Compound, Symmetry, Theory, Result
InPd4MgSc2, "P4/mmm, tetragonal", r²SCAN, average Bader charge of Sc 1.64 e; average Bader charge of Mg 1.57 e; average Bader charge of Pd -1.29 e; average Bader charge of In 0.32 e
Sr2CoOsO6, P-1, r2SCAN+U, average Bader charge of Sr 1.64 e; average Bader charge of Co 1.48 e; average Bader charge of Os 2.51 e; average Bader charge of O -1.21 e
Sn2Rh3Y, "P6mm, hexagonal", r²SCAN, average Bader charge of Y 1.76 e; average Bader charge of Rh -0.87 e; average Bader charge of Sn 0.42 e
In5MnZr, "P4/mmm, tetragonal", r²SCAN, average Bader charge of Zr 1.19 e; average Bader charge of Mn 0.27 e; average Bader charge of In -0.29 e
C14H18N4O12Zn, "P-1, triclinic", r2SCAN+rVV10, average Bader charge of N -0.69 e; average Bader charge of H 0.35 e; average Bader charge of Zn 1.38 e; average Bader charge of C 0.71 e; average Bader charge of O -1.23 e
Sr3Ag2Bi4, C2/m, r2SCAN+rVV10, average Bader charge of Sr 1.38 e; average Bader charge of Ag -0.28 e; average Bader charge of Bi -0.90 e
Mo2La4O11, "P42/n, tetragonal", r2SCAN+U, average Bader charge of La 2.19 e; average Bader charge of Mo 2.50 e; average Bader charge of O -1.25 e
NiIr3, P4/mmm, r²SCAN, average Bader charge of Ni 0.29 e; average Bader charge of Ir -0.10 e
GaN, "P42/mnm, tetragonal", r²SCAN, average Bader charge of Ga 1.66 e; average Bader charge of N -1.66 e
Bi3TeSe6, P21/m, r2SCAN+rVV10, average Bader charge of Bi 1.12 e; average Bader charge of Te 0.64 e; average Bader charge of Se -0.67 e
Zn2TaN3, Cmc21, r²SCAN, average Bader charge of Zn 1.14 e; average Bader charge of Ta 2.49 e; average Bader charge of N -1.59 e
C4H6AgN3O5, "Pnma, orthorhombic", r2SCAN+rVV10, average Bader charge of Ag 0.75 e; average Bader charge of C 0.95 e; average Bader charge of O -0.84 e; average Bader charge of N -0.59 e; average Bader charge of H 0.23 e
Rb2B2Se7, "C2/c, monoclinic", r2SCAN+rVV10, average Bader charge of Rb 0.82 e; average Bader charge of B 0.87 e; average Bader charge of Se -0.48 e
Gd(SeO4)Cl, C2/m, r²SCAN, average Bader charge of Gd 2.27 e; average Bader charge of Se 3.06 e; average Bader charge of Cl -0.71 e; average Bader charge of O -1.16 e
Zr3Y, "P63/mmc, hexagonal", r²SCAN, average Bader charge of Y 1.13 e; average Bader charge of Zr -0.38 e
MnSr3As3, "Pnma, orthorhombic", r2SCAN+rVV10, average Bader charge of Sr 1.40 e; average Bader charge of Mn 0.77 e; average Bader charge of As -1.66 e
FeMgLi2F6, "P1, triclinic", r2SCAN+U, average Bader charge of Li 0.92 e; average Bader charge of Mg 1.79 e; average Bader charge of Fe 1.60 e; average Bader charge of F -0.87 e
Co3Ge2, "P-6m2, hexagonal", r²SCAN, average Bader charge of Co -0.05 e; average Bader charge of Ge 0.07 e
Co3P4O14, "P-1, triclinic", r2SCAN+U, average Bader charge of Co 1.71 e; average Bader charge of P 3.88 e; average Bader charge of O -1.48 e
RuSr2O5, "Pnma, orthorhombic", r²SCAN, average Bader charge of Sr 1.64 e; average Bader charge of Ru 2.21 e; average Bader charge of O -1.10 e
NiLa2GeO6, "C2/m, monoclinic", r2SCAN+U, average Bader charge of La 2.16 e; average Bader charge of Ni 1.34 e; average Bader charge of Ge 2.52 e; average Bader charge of O -1.36 e
FrN3H8, "C2221, orthorhombic", r2SCAN+rVV10, average Bader charge of Fr 0.87 e; average Bader charge of N -1.25 e; average Bader charge of H 0.36 e
V4YCa3O12, "Pm, monoclinic", r2SCAN+U, average Bader charge of Ca 1.60 e; average Bader charge of Y 2.24 e; average Bader charge of V 2.14 e; average Bader charge of O -1.30 e
Tl5NaI6, "C2/m, monoclinic", r2SCAN+rVV10, average Bader charge of Na 0.87 e; average Bader charge of Tl 0.59 e; average Bader charge of I -0.63 e